Calculated properties

| crystal | case | method | remark | minimum adsorbate–substrate bond length d(Cl–Mo) [Å] | maximum bond length r_max(Cl–Mo_surf) [Å] | height above the topmost non-hydrogen atom of the adsorbate-free surface [Å] |
|---|---|---|---|---|---|---|
| uncovered (110) face of molybdenum | Cl atom (bonded to 3 Mo of the surface; one of 3 alike) of reacted InCl3 (split into In (on Mo) and 3 × Cl (on Mo)), 0.89 nm⁻² coverage | r2SCAN+rVV10 | other products may be lower | 2.50 | 2.62 | 1.9 |